DFT results

At the RPBE level, C at the Σ9 (221)[1-10] symmetric tilt boundary in body-centred cubic Mo (1.12 solutes per nm² of boundary) (remark: the same calculation in r2SCAN missed its lab check) shows a segregation energy from its most stable site in bulk Mo (negative if bound) (most stable site) of -2.04 eV.